Computed values

PdAg2S (Cmcm) was studied in r²SCAN, where its ΔEf equals -0.20 eV per atom.